transition-state theory on ωB97M-V//r2SCAN+rVV10 predicts that methoxo(methyl)bis(methylcyclopentadienyl)hafnium adsorbed on a full inhibitor layer of bis(dimethylamino)dimethylsilane (bound by SiMe2(NMe2)2 + H* → SiC4H12N* + C2H7N; 2.1 per nm²) on amorphous SiO2 with 4.1 OH per nm² (1.45 nm² cell, gas at 10 Pa) (remark: not checked against measurements; one patch of a glass that a learned potential made; the slab has a lower form; with estimated vibrations) has a log10(θ) at adsorption-desorption equilibrium for the intact molecule, 250 °C, reactions ignored of -5.6.
transition-state theory on optB88-vdW//r2SCAN+rVV10 predicts that MoF6 adsorbed on a full inhibitor layer of acetic acid (bound by AcOH → C2H3O2* + ½ H2; 7.4 per nm²) on bare W(110) surface (1.48 nm² cell, gas at 10 Pa) (remark: not checked against measurements; each molecule is taken to wait as the bound ion; the adsorbed precursor is ionized, so this holds only at about one per cell; with estimated vibrations) has a log10(θ) at adsorption-desorption equilibrium for the intact molecule, 400 °C, reactions ignored of -0.3.
transition-state theory on r2SCAN+rVV10 gives ethanol adsorbed on a-Si3N4 with 4.3 NH2/nm² and 4.3 NH/nm² (1.16 nm² cell, gas at 10 Pa) (remark: not checked against measurements; one patch of a glass that a learned potential made; the slab has a lower form) a log10(θ) at adsorption-desorption equilibrium for the intact molecule, 250 °C, reactions ignored of -4.6.
transition-state theory on optB88-vdW//r2SCAN+rVV10 gives dicarbonyl(cyclopentadienyl)cobalt adsorbed on a full inhibitor layer of acetylacetone (enol) (bound by Hacac → C5H7O2* + ½ H2; 2.5 per nm²), less one molecule per cell, on bare Ru(0001) surface (1.57 nm² cell, gas at 10 Pa) (remark: not checked against measurements; with estimated vibrations) a log10(θ) at adsorption-desorption equilibrium for the intact molecule, 250 °C, reactions ignored of -5.4.
transition-state theory on r2SCAN+rVV10 predicts that BCl3 adsorbed on amorphous Al2O3 with 7.2 OH per nm² (1.11 nm² cell, gas at 10 Pa) (remark: not checked against measurements; includes a surface proton's move; one patch of a glass that a learned potential made; the slab has a lower form) has a log10(θ) at adsorption-desorption equilibrium for the intact molecule, 250 °C, reactions ignored of 0.0.